Calculations on an O atom (bonded to 1 In, 1 Ga and 1 Zn at 1.83 to 2.09 Å) (the lower in coupling of 2 such) in amorphous InGaZnO4 of low density (4.75 g/cm³) (defect-free, quenched sample 7) with HSE06 on r²SCAN geometries (remark: such values missed their lab check; a learned potential made the glass) yield a C_Q (e²qQ/h) of ¹⁷O of 4.32 MHz.